interstitial oxygen close to the interface of o-Hf<sub>0.5</sub>Zr<sub>0.5</sub>O<sub>2</sub>(100) with amorphous SiO<sub>2</sub> (3.0 Å into the orthorhombic Hf0.5Zr0.5O2 from interface 2, bonded to 1 Hf + 2 Zr at charge +1, bonded to 1 Hf + 2 Zr at charge -2) was studied in TASK (remark: one site in one model; includes a wider rearrangement of the stack; the defect moves or rebonds away from this site; its depth differs with its charge; the same calculation in HSE06 missed its lab check), where its defect charge transition energy (+1/0) above the valence band edge of orthorhombic Hf<sub>0.5</sub>Zr<sub>0.5</sub>O<sub>2</sub> equals 1.16 eV.